DFT results

HfSnO4 in Cmmm, neutral O vacancy (next to 2 Hf and 1 Sn), under -0.75% of biaxial strain in the (001) plane ({001} on the underlying tetragonal axes), 24-atom cell | GGA-PBEsol | average displacement of first-nearest-neighbor atoms away from the defect site: -0.109 Å | maximum atomic displacement in the host lattice: 0.643 Å
ordered HfSe$_{1.5}$Te$_{0.5}$ in P3m1, neutral Se-site vacancy (V$_{\mathrm{Se}}$) (site 2 of 3), 24-atom cell | PBE+D3(BJ) | average displacement of first-nearest-neighbor atoms away from the defect site: 0.017 Å | maximum atomic displacement in the host lattice: 0.037 Å